We ran DFT (PBEsol) on Ag2CdSnS4 in Pm and found that its computed energy band gap is 0.00 eV.

When SrCa2As2 in P-3m1 (+1.2% biaxial strain in the (0001) plane) is calculated with r²SCANh, the computed energy band gap is 2.30 eV.

When ZrAg2 in I4/mmm is calculated with r2SCAN meta-GGA, the density is 9.017 g/cm3, the average distance from each atom to its closest neighbor is 2.892 Å, the unit-cell parameter a is 3.539 Å, the lattice parameter c is 9.028 Å and the average Zr-site bond length (10 nearest neighbors) is 2.950 Å.

We ran SevenNet-0 (machine-learned potential) on CaAsO2Cl in P2_1/m (remark: without LO-TO splitting) and found that its highest-frequency Γ mode without LO–TO splitting is 663 cm-1.